Computed values

## monoclinic HfO2 (P2_1/c), Hf_i center, spin magnetic moments of 1 and 0 μB in charge states +1 and 0, respectively, metastable in charge state 0
r2SCAN meta-GGA results
remark: one vibration describes it poorly; such barriers missed their lab check, and real ones can be far lower
classical activation energy for electron capture at charge +1, from the CC diagram: 0.00 eV
Marcus activation energy for electron capture by the defect in charge state +1: 0.00 eV

## diamond cubic Si (Fd-3m), Co on Si's site, net spin 2 μB at charge -1 and 3 μB at charge -2
r2SCAN meta-GGA results
remark: one charge would lose its carrier to a band; from an extrapolated curve; such barriers missed their lab check, and real ones can be far lower
Eb,p (classical, CC diagram, q = -2 before capture): 1.95 eV

## 4H-CSi, Ga_Si center, at a hexagonal (h) Si lattice site, total spin moment 1 μB in the 0 charge state and 0 μB in the -1 charge state
HISS results
remark: the carrier changes its orbital on the way; from an extrapolated curve; such barriers missed their lab check, and real ones can be far lower
Eb,p (classical, CC diagram, q = -1 before capture): 0.00 eV

## beta-N4Si3 (P6_3/m), As_N center, 3-fold Si-coordinated N site, mean distance 1.74 Å, total magnetic moment 1 μB for q = -1 and 0 μB for q = -2, metastable configuration for q = -1
r2SCAN meta-GGA results
remark: one charge is never the lowest (negative U); such barriers missed their lab check, and real ones can be far lower
classical activation energy for electron capture at charge -1, from the CC diagram: 0.25 eV
Marcus activation energy for electron capture by the defect in charge state -1: 0.36 eV
non-radiative hole-capture barrier by Marcus theory, starting from charge state -2: 1.31 eV

## α-quartz SiO2 (P3221), Au on Si's site, net spin 1 μB at charge 0 and 0 μB at charge -1
DD-r²SCAN results
remark: from an extrapolated curve; such barriers missed their lab check, and real ones can be far lower
Eb,p (classical, CC diagram, q = -1 before capture): 1.93 eV